Simulation summary

the gas-phase reaction BH2(NEtMe) → BH(NEtMe) + H by PBE0-D3(BJ) (remark: not checked against measurements) => bond dissociation enthalpy (BDE) at 298 K 426.1 kJ mol⁻¹, ΔS(298 K, 1 bar) for the reaction 119 J/(mol K)
gas-phase reaction NbF3 → NbF2 + F by CCSD(T)//PBE0-D3(BJ) (remark: not checked against measurements; a ground state's spin is unsure) => bond dissociation enthalpy (BDE) at 298 K 544.5 kJ mol⁻¹
gas-phase reaction MoCl4(thf)2 → MoCl4(thf) + THF, thf: tetrahydrofuran by ωB97M-V//PBE0-D3(BJ) (remark: this method missed its lab check) => bond dissociation enthalpy (BDE) at 298 K 75.4 kJ mol⁻¹, ΔGr at 298 K and 1 bar 13 kJ mol⁻¹, ΔGr at 500 K and 1 bar -29 kJ mol⁻¹, ΔGr at 700 K and 1 bar -70 kJ mol⁻¹
the gas-phase reaction Cr(tfac)3 → Cr(tfac)2 + tfac, tfac: trifluoroacetylacetonato by PBE0-D3(BJ) (remark: not checked against measurements) => bond dissociation enthalpy (BDE) at 298 K 313.7 kJ mol⁻¹, ΔS(298 K, 1 bar) for the reaction 223 J/(mol K)
gas-phase reaction ZrCl(OH)3 → Zr(OH)3 + Cl by PBE0-D3(BJ) (remark: not checked against measurements) => bond dissociation enthalpy (BDE) at 298 K 493.1 kJ mol⁻¹, ΔS(298 K, 1 bar) for the reaction 125 J/(mol K)
gas-phase reaction CuCl(PF3) → CuCl + PF3 by ωB97M(2)//PBE0-D3(BJ) (remark: this method missed its lab check) => bond dissociation enthalpy (BDE) at 298 K 175.5 kJ mol⁻¹
gas-phase reaction P(NEt2)3 → P(NEt2)2 + NEt2 by PBE0-D3(BJ) (remark: not checked against measurements) => bond dissociation enthalpy (BDE) at 298 K 261.8 kJ mol⁻¹, ΔS(298 K, 1 bar) for the reaction 227 J/(mol K)
gas-phase reaction NbCl4(NHtBu) → NbCl4 + NHtBu by CCSD(T)//PBE0-D3(BJ) (remark: not checked against measurements) => bond dissociation enthalpy (BDE) at 298 K 267.6 kJ mol⁻¹
gas-phase reaction TaCl4(hfac) → TaCl4 + hfac, hfac: hexafluoroacetylacetonato by CCSD(T)//PBE0-D3(BJ) (remark: not checked against measurements) => bond dissociation enthalpy (BDE) at 298 K 407.1 kJ mol⁻¹
gas-phase reaction SiBr(OMe)3 → SiBr(OMe)2 + OMe by PBE0-D3(BJ) (remark: not checked against measurements) => bond dissociation enthalpy (BDE) at 298 K 472.5 kJ mol⁻¹, ΔS(298 K, 1 bar) for the reaction 187 J/(mol K)
gas-phase reaction SbCl2(NHMe) → SbCl2 + NHMe by ωB97M(2)//PBE0-D3(BJ) (remark: not checked against measurements) => bond dissociation enthalpy (BDE) at 298 K 267.3 kJ mol⁻¹
gas-phase reaction LaCp2(SMe) → LaCp2 + SMe by r²SCAN-D4//PBE0-D3(BJ) (remark: not checked against measurements) => bond dissociation enthalpy (BDE) at 298 K 351.1 kJ mol⁻¹
gas-phase reaction SbCl2(NMe2) → SbCl2 + NMe2 by r²SCAN-D4//PBE0-D3(BJ) (remark: not checked against measurements) => bond dissociation enthalpy (BDE) at 298 K 213.6 kJ mol⁻¹
gas-phase reaction MoCl3(OiPr)2 → MoCl3(OiPr) + OiPr by ωB97M(2)//PBE0-D3(BJ) (remark: not checked against measurements) => bond dissociation enthalpy (BDE) at 298 K 287.5 kJ mol⁻¹
the gas-phase reaction MoOCl4 → MoCl4 + O by CCSD(T)//PBE0-D3(BJ) (remark: not checked against measurements) => bond dissociation enthalpy (BDE) at 298 K 459.3 kJ mol⁻¹
gas-phase reaction Ag(NH2) → Ag + NH2 by r²SCAN-D4//PBE0-D3(BJ) (remark: not checked against measurements) => bond dissociation enthalpy (BDE) at 298 K 176.7 kJ mol⁻¹
the gas-phase reaction GaCl2(NEtMe) → GaCl(NEtMe) + Cl by ωB97M-V//PBE0-D3(BJ) (remark: not checked against measurements) => bond dissociation enthalpy (BDE) at 298 K 422.6 kJ mol⁻¹, ΔGr at 298 K and 1 bar 383 kJ mol⁻¹, ΔGr at 500 K and 1 bar 356 kJ mol⁻¹, ΔGr at 700 K and 1 bar 328 kJ mol⁻¹
gas-phase reaction AsH3 → AsH2 + H by ωB97M(2)//PBE0-D3(BJ) => bond dissociation enthalpy (BDE) at 298 K 311.4 kJ mol⁻¹
gas-phase reaction MoF4 → MoF3 + F by ωB97M(2)//PBE0-D3(BJ) => bond dissociation enthalpy (BDE) at 298 K 437.8 kJ mol⁻¹
gas-phase reaction GeCl3(OiPr) → GeCl3 + OiPr by r²SCAN-D4//PBE0-D3(BJ) (remark: not checked against measurements) => bond dissociation enthalpy (BDE) at 298 K 335.7 kJ mol⁻¹
the gas-phase reaction In(tfac) → In + tfac, tfac: trifluoroacetylacetonato by ωB97M-V//PBE0-D3(BJ) (remark: not checked against measurements; spin-orbit coupling is treated only roughly) => bond dissociation enthalpy (BDE) at 298 K 385.4 kJ mol⁻¹, ΔGr at 298 K and 1 bar 345 kJ mol⁻¹, ΔGr at 500 K and 1 bar 317 kJ mol⁻¹, ΔGr at 700 K and 1 bar 289 kJ mol⁻¹
gas-phase reaction Hf(NMe2)3(OiPr) → Hf(NMe2)2(OiPr) + NMe2 by PBE0-D3(BJ) (remark: not checked against measurements) => bond dissociation enthalpy (BDE) at 298 K 371.8 kJ mol⁻¹, ΔS(298 K, 1 bar) for the reaction 196 J/(mol K)
the gas-phase reaction Al(NMe2)(OH)2 → Al(NMe2)(OH) + OH by ωB97M(2)//PBE0-D3(BJ) (remark: not checked against measurements) => bond dissociation enthalpy (BDE) at 298 K 535.3 kJ mol⁻¹
the gas-phase reaction WF3(OH)3 → WF3(OH)2 + OH by ωB97M-V//PBE0-D3(BJ) (remark: not checked against measurements) => bond dissociation enthalpy (BDE) at 298 K 349.8 kJ mol⁻¹, ΔGr at 298 K and 1 bar 299 kJ mol⁻¹, ΔGr at 500 K and 1 bar 265 kJ mol⁻¹, ΔGr at 700 K and 1 bar 231 kJ mol⁻¹
gas-phase reaction Al(NMe2)2(OH) → Al(NMe2)2 + OH by PBE0-D3(BJ) (remark: not checked against measurements) => bond dissociation enthalpy (BDE) at 298 K 515.4 kJ mol⁻¹, ΔS(298 K, 1 bar) for the reaction 151 J/(mol K)
gas-phase reaction YCp2(nPr) → YCp2 + nPr by r²SCAN-D4//PBE0-D3(BJ) (remark: not checked against measurements) => bond dissociation enthalpy (BDE) at 298 K 264.1 kJ mol⁻¹
gas-phase reaction Mn(acac)2 → Mn(acac) + acac, acac: acetylacetonato by ωB97M(2)//PBE0-D3(BJ) (remark: not checked against measurements) => bond dissociation enthalpy (BDE) at 298 K 438.3 kJ mol⁻¹
the gas-phase reaction ZrCp(NMe2)3 → Zr(NMe2)3 + Cp by ωB97M-V//PBE0-D3(BJ) (remark: not checked against measurements) => bond dissociation enthalpy (BDE) at 298 K 412.0 kJ mol⁻¹, ΔGr at 298 K and 1 bar 351 kJ mol⁻¹, ΔGr at 500 K and 1 bar 309 kJ mol⁻¹, ΔGr at 700 K and 1 bar 269 kJ mol⁻¹
gas-phase reaction Si(OH)(OMe)3 → Si(OH)(OMe)2 + OMe by CCSD(T)//PBE0-D3(BJ) (remark: not checked against measurements) => bond dissociation enthalpy (BDE) at 298 K 525.2 kJ mol⁻¹
gas-phase reaction FeCpI(CO)2 → FeCpI(CO) + CO by CCSD(T)//PBE0-D3(BJ) (remark: a ground state's spin is unsure; a large T1 diagnostic) => bond dissociation enthalpy (BDE) at 298 K 152.9 kJ mol⁻¹
the gas-phase reaction TaF5(py) → TaF5 + pyridine, py: pyridine by r²SCAN-D4//PBE0-D3(BJ) (remark: not checked against measurements) => bond dissociation enthalpy (BDE) at 298 K 134.5 kJ mol⁻¹
the gas-phase reaction BCl(NH2)2 → BCl(NH2) + NH2 by PBE0-D3(BJ) (remark: not checked against measurements) => bond dissociation enthalpy (BDE) at 298 K 524.8 kJ mol⁻¹, ΔS(298 K, 1 bar) for the reaction 170 J/(mol K)